{"formula": "MgSnO₃ (magnesium metastannate)", "sg": "R3c", "xc": "DFT-r2SCAN", "largest shear thickness coupling k2 [%]": 0.2, "largest clamped film e31f [C/m²]": 0.29, "largest harvesting figure [GPa]": 0.8}
{"formula": "SrLaInO₄", "sg": "Pca2₁", "xc": "DFT-r2SCAN", "largest shear thickness coupling k2 [%]": 0.4, "largest clamped film e31f [C/m²]": 0.44, "largest harvesting figure [GPa]": 1.2}
{"formula": "SrAl₂(PO₄)₂F₂", "sg": "P2₁2₁2₁", "xc": "DFT-r2SCAN", "largest shear thickness coupling k2 [%]": 4.1, "largest clamped film e31f [C/m²]": 0.82, "largest harvesting figure [GPa]": 8.1}
{"formula": "CdZnTeSe", "sg": "Cc", "xc": "r2SCAN+rVV10 and r2SCAN", "largest shear thickness coupling k2 [%]": 0.4, "largest clamped film e31f [C/m²]": 0.10, "largest harvesting figure [GPa]": 0.11}
{"formula": "In₂Se₃ (diindium triselenide)", "sg": "I4₁md", "xc": "r2SCAN+rVV10 and r2SCAN", "largest shear thickness coupling k2 [%]": 2.2, "largest clamped film e31f [C/m²]": 0.18, "largest harvesting figure [GPa]": 0.51}
{"formula": "BaGe₄O₉ (barium tetragermanate)", "sg": "P321", "xc": "DFT-r2SCAN", "largest shear thickness coupling k2 [%]": 0.3, "largest clamped film e31f [C/m²]": 0.17, "largest harvesting figure [GPa]": 0.33}
{"formula": "Na2Ca3Al2F14", "sg": "I213", "xc": "DFT-r2SCAN", "largest shear thickness coupling k2 [%]": 1.0, "largest clamped film e31f [C/m²]": 0.15, "largest harvesting figure [GPa]": 0.38}
{"formula": "La₃InS₆", "sg": "P2₁2₁2", "xc": "DFT-r2SCAN", "largest shear thickness coupling k2 [%]": 1.0, "largest clamped film e31f [C/m²]": 0.35, "largest harvesting figure [GPa]": 0.69}
{"formula": "CuInCr₄S₈", "sg": "F-43m", "xc": "r2SCAN and PBEsol+U", "largest shear thickness coupling k2 [%]": 0.3, "largest clamped film e31f [C/m²]": 0.14, "largest harvesting figure [GPa]": 0.2}
{"formula": "SrNi₃(CO₃)₄", "sg": "R32", "xc": "r2SCAN+U and HSE06", "largest shear thickness coupling k2 [%]": 7.2, "largest clamped film e31f [C/m²]": 0.84, "largest harvesting figure [GPa]": 9.9}
{"formula": "Mg₂ZnAs₂", "sg": "P3m1", "xc": "DFT-r2SCAN", "largest shear thickness coupling k2 [%]": 9.3, "largest clamped film e31f [C/m²]": 0.96, "largest harvesting figure [GPa]": 3.5}
{"formula": "C₄H₂N₅O₆Rb", "sg": "Pc", "xc": "r2SCAN+rVV10 and r2SCAN", "largest shear thickness coupling k2 [%]": 6.6, "largest clamped film e31f [C/m²]": 0.22, "largest harvesting figure [GPa]": 1.2}